Calculations on NiSi2 [Fm-3m] (fluorite-type structure, in tension along [100], other stresses relaxed) with r2SCAN (remark: past the first instability in r2SCAN) yield a true stress at 70% tensile strain of 31.7 GPa.
Calculations on tantalum(IV) carbide (TaC) [Fm-3m] (in tension along [110], other stresses relaxed) with RPBE (remark: past the first instability in r2SCAN) yield a true stress at 40% tensile strain of 56.8 GPa and a true stress at 42.5% tensile strain of 55.7 GPa.
Calculations on pentamolybdenum trisilicide (Mo5Si3) [I4/mcm] (W5Si3-type structure, in tension along [001], other stresses relaxed) with RPBE (remark: past the first instability in r2SCAN) yield a true stress at 25% tensile strain of 26.0 GPa, a true stress at 27.5% tensile strain of 26.4 GPa, a true stress at 30% tensile strain of 26.7 GPa, a true stress at 32.5% tensile strain of 27.0 GPa, a true stress at 35% tensile strain of 27.3 GPa and a true stress at 37.5% tensile strain of 27.4 GPa.
Calculations on cadmium(II) telluride (CdTe) [F-43m] (in tension along [210], other stresses relaxed) with r2SCAN yield a true stress at 15% tensile strain of 4.58 GPa, a true stress at 17.5% tensile strain of 5.03 GPa, a true stress at 20% tensile strain of 5.34 GPa, a true stress at 22.5% tensile strain of 5.46 GPa, a true stress at 25% tensile strain of 5.50 GPa and a true stress at 27.5% tensile strain of 5.42 GPa.